Calculations on C on Al's site next to Zn on Al's site in alpha-Al2O3 [R-3c] (charge +2, spin 1, about C1 symmetry, nucleus: Al with 6 O at 1.79 to 2.00 Å, 3.32 Å from the atom with the most spin) with HSE06 (remark: the isotropic part lacks core polarization) yield a smallest-magnitude principal value of the ²⁷Al hyperfine tensor of -12.8 MHz, an intermediate-magnitude principal component of A(²⁷Al) of -14.5 MHz and an aluminum-27 A-tensor principal value with the largest magnitude of -15.0 MHz.
Calculations on H transfer from adsorbed cyclo[CH2CH2CHCHCH] to the Rh(100) surface to form adsorbed cyclopentadiene with RPBE//rev-vdW-DF2 yield an intrinsic activation energy of the surface step, from the adsorbed reactant of 0.35 eV.
Calculations on a Si atom (in H2ISi; bonded to 2 H and I, and to Ge of the surface) of reacted SiH2I2 (split into H2ISi (on Ge) and I (on Si)) on Si0.5Ge0.5(100) with Si–OH and Ge–H on every dimer, alternating sides along the dimer row (surface coverage 0.82 nm⁻²) with r2SCAN+rVV10 (remark: one random arrangement of the alloy; other products may be lower) yield a shortest Si–H bond of 1.47 Å, a longest Si-H bond distance of 1.49 Å, a silicon–iodine bond length of 2.48 Å, an interatomic distance of the Si-Ge bond (adsorbate to substrate) of 2.38 Å and a z − z(top heavy atom of the adsorbate-free surface) of 0.8 Å.
Calculations on Ti migration by the vacancy mechanism in AuAl2 [Fm-3m] (on Al's site, paired with a vacancy of Al) with PBEsol on r2SCAN geometries (remark: not checked against measurements; activation energies built on it missed their lab check) yield a barrier to long-range 3D migration of 1.04 eV and an E_saddle,max (solute hops) − E_min (solute–vacancy pair) of 0.92 eV.
Calculations on the Al-Ti pair (Al on Mo's site and Ti on Mo's site) in Mo [Im-3m] (108-site supercell, 5.23 Å apart, on lattice sites 5.23 Å apart, sharing no host neighbours) with PBEsol on rescaled r2SCAN geometries (remark: the same calculation in r2SCAN missed its lab check on indium's pairs in Cu and Ag) yield a binding energy Eb (positive values indicate an attractive interaction) of -0.008 eV.
With PBEsol on r2SCAN geometries, we obtain for Si interstitial in a-W64B20N16 (initially placed in the largest voids and relaxed, averaged over sites) (remark: not checked against measurements; a learned potential made the glass) a solution energy with bulk silicon as the reference state of -0.30 eV.
With r2SCAN+rVV10, we obtain for the reaction Ca-O + NH3 → Ca-NH2 + H-O of one molecule with one Ca-O bond in glassy CaMgSi2O6 (one representative 2.36 Å Ca–O bond, attacked Ca bonded to 6 O, leaving O bonded to 1 Si, 1 Mg and 1 Ca at 104° and 129° to the bond) (remark: a learned potential made the glass; other bonds change too; the attacked bond doesn't fully break) a ΔE_ZPE at the TS (vs. free gas + empty glass) of 0.05 eV and a zero-point vibrational energy correction to the reaction energy (isolated molecule and bare glass as reactants) of 0.10 eV.
Calculations on one Ir adatom at the A step of Re(0001), the step with a square microfacet with r2SCAN+rVV10 (remark: this method missed its lab check on metal adatoms) yield an adatom binding energy at the foot of the step, relative to the free atom (negative if bound) of -8.250 eV.